Computed values

r²SCAN run on Sc6Ir2In (Immm) finished: interband part of Im ε(ω) at a photon energy of 0.5 eV = 57, interband part of Im ε(ω) at a photon energy of 0.75 eV = 41, interband part of Im ε(ω) at a photon energy of 1 eV = 39, interband part of Im ε(ω) at a photon energy of 1.25 eV = 34, interband part of Im ε(ω) at a photon energy of 1.5 eV = 25, interband part of Im ε(ω) at a photon energy of 2 eV = 17
r²SCAN run on BaIrCuGa (R3m) finished: interband part of Im ε(ω) at a photon energy of 3 eV = 7.8, interband part of Im ε(ω) at a photon energy of 5 eV = 3.9
r²SCAN run on Sc4PS4 (I4/m) finished: interband part of Im ε(ω) at a photon energy of 3 eV = 6.2, interband part of Im ε(ω) at a photon energy of 5 eV = 6.5
r²SCAN run on AgZn2In2 (P4/mbm) finished: interband part of Im ε(ω) at a photon energy of 0.5 eV = 101, interband part of Im ε(ω) at a photon energy of 0.75 eV = 74, interband part of Im ε(ω) at a photon energy of 1 eV = 61, interband part of Im ε(ω) at a photon energy of 1.25 eV = 45, interband part of Im ε(ω) at a photon energy of 1.5 eV = 35, interband part of Im ε(ω) at a photon energy of 2 eV = 18
r²SCAN run on Sc8P3Se4 (C2/m) finished: interband part of Im ε(ω) at a photon energy of 0.5 eV = 53, interband part of Im ε(ω) at a photon energy of 0.75 eV = 30, interband part of Im ε(ω) at a photon energy of 1 eV = 21, interband part of Im ε(ω) at a photon energy of 1.25 eV = 13, interband part of Im ε(ω) at a photon energy of 1.5 eV = 9.2, interband part of Im ε(ω) at a photon energy of 2 eV = 5.3
r²SCAN run on Sr2Cu3AgSb4 (P-4m2) finished: interband part of Im ε(ω) at a photon energy of 0.5 eV = 37, interband part of Im ε(ω) at a photon energy of 0.75 eV = 19, interband part of Im ε(ω) at a photon energy of 1 eV = 12, interband part of Im ε(ω) at a photon energy of 1.25 eV = 6.2, interband part of Im ε(ω) at a photon energy of 1.5 eV = 4.4, interband part of Im ε(ω) at a photon energy of 2 eV = 6.9
r²SCAN run on CaYZn10 (Pmmm) finished: interband part of Im ε(ω) at a photon energy of 3 eV = 19, interband part of Im ε(ω) at a photon energy of 5 eV = 6.1
r²SCAN run on Pd2IrSe2 (Ibam) finished: interband part of Im ε(ω) at a photon energy of 3 eV = 13, interband part of Im ε(ω) at a photon energy of 5 eV = 5.5